Computed values

Ag<sub>2</sub>Al (space group P-62m, #189), neutral Ag antisite on the Al site (AgAl) (site 1 of 2), Al-rich environment, 27 atoms per supercell; GGA-PBEsol (remark: doubtful); defect formation enthalpy ΔH<sub>f</sub>: 0.19 eV